Simulation summary

We ran rev-vdW-DF2 on r²SCAN+rVV10 geometries on one H2 molecule in Zr₂Al₂O₇ (amorphous) (remark: not checked against measurements; a learned potential made the glass; for the intact gas, which may also react with the glass) and found that its energy of solution at the energetically preferred site (w.r.t. the free gas, negative means bound, median of 5 model cells) is 0.21 eV. When one He atom in amorphous GeSe2 is calculated with r²SCAN on r²SCAN+rVV10 geometries (remark: not checked against measurements; a learned potential made the glass), the energy of solution at the energetically preferred site (w.r.t. the free gas, negative means bound, median of 5 model cells) is 0.02 eV. We ran rev-vdW-DF2 on r²SCAN+rVV10 geometries on one Cl2 molecule in TiSi₂O₆ (amorphous) (remark: not checked against measurements; a learned potential made the glass; for the intact gas, which may also react with the glass; in some cells counted from a lower form of the glass) and found that its energy of solution at the energetically preferred site (w.r.t. the free gas, negative means bound, median of 5 model cells) is -0.47 eV.